Simulation summary

[r2SCAN+Gutzwiller] cubic GaNi2O4 [Fd-3m]: DFT+Gutzwiller mass renormalization = 1.49